Calculated properties

Task: estimate the HSE06 result for a pair made of substitutional Si and substitutional N (Si_C–N_C) in C (carbon) in Fd-3m, cubic (0 charge state, S = 1/2, symmetry close to Cs).
Answer: total spin population on the C atoms 0.81 electrons, total spin population on the N atoms 0.18 electrons and total spin population on the Si atoms 0.00 electrons